Calculated properties

Formula & Symmetry & System & Theory & Remark & Result \\
\hline
reaction of adsorbed MoOCl3 with adsorbed Al to give adsorbed MoOCl2 and adsorbed AlCl on Mo(110) pre-covered with 14.3 Al atoms per nm² & - & surface cell area 1.12 nm² & rev-vdW-DF2 & - & Mo-Cl distance in the transition state (breaking bond) 3.40 Å; Cl-Al distance in the transition state (forming bond) 2.94 Å; magnitude of the transition state's imaginary frequency (rigid slab) 72 cm-1; net Bader charge on the adsorbate in the transition state -3.08 e; zero-point correction to the forward barrier -0.04 eV \\
Co/Ir(111) (single Co adatom, 0.25 ML O) & - & - & r2SCAN+rVV10 & functionals disagree on its spin; the added element's arrangement is assumed & distance to the nearest Ir atom (at the easiest hop's saddle) 2.41 Å; height above the clean surface's outermost atom (at the easiest hop's saddle) 0.79 Å; Bader charge (at the easiest hop's saddle) 0.58 e; magnitude of its Hirshfeld spin moment (at the easiest hop's saddle) 2.26 μB \\
the transition state of the gas-phase protolysis Ta(CH3O)2Cl3 + CH3OH → Ta(CH3O)3Cl2 + HCl & - & singlet path & ωB97X-D3(BJ) & - & Ta-Cl distance (breaking bond) 2.81 Å; Ta-Cl Mayer bond order (breaking bond) 0.37; H-O distance (breaking bond) 1.52 Å; H-O Mayer bond order (breaking bond) 0.16; Ta-O distance (forming bond) 1.98 Å; Ta-O Mayer bond order (forming bond) 0.85 \\
TaSi2 & P6222 & migration of the N interstitial, slowest axis ∥ [001] & RPBE + harmonic transition-state theory on rescaled r2SCAN geometries and vibrations & not checked against measurements; a lower path may have been missed & log10 of the diffusivity in m²/s (100 °C) -19.1; log10 of the diffusivity in m²/s (400 °C) -13.2; log10 of the diffusivity in m²/s (800 °C) -10.5; activation energy of diffusion (Arrhenius slope at 400 °C) 0.98 eV; log10 of the diffusion prefactor D0 in m²/s (400 °C) -5.9 \\